First-principles data

formula, space group, system, method, electronic DOS in a window of about ±0.4 eV centered on the Fermi energy [states/eV per atom], spin polarization around the Fermi energy [%], total spin magnetic moment of the cell [μ_B], max. atomic spin moment ms [μ_B]
CoSeBr, Pmmn, "neutral Co-on-Se antisite, 24-atom cell", r2SCAN+rVV10, 0.377, -7.52, 7.164, 2.285